compound & system & method & remark & ²H quadrupole coupling constant C_Q [MHz] & quadrupolar asymmetry \\
\hline
amorphous InGaZnO₄ & H atom (neighbours Ga at 1.73 Å (which has 4 O), In at 2.11 Å (5 O), In at 2.45 Å (5 O); nearest O at 2.56 and 2.66 Å) at an O vacancy holding one H (charge +1; as H on metal; the missing O was bonded to 3 In and 1 Ga; nearest metals Ga at 1.9 Å, In at 2.2 Å, In at 2.4 Å, In at 2.6 Å and Ga at 3.6 Å) & HSE06 on r2SCAN geometries & such values missed their lab check, which had only other elements; a learned potential made the glass & 0.058 & 0.21 \\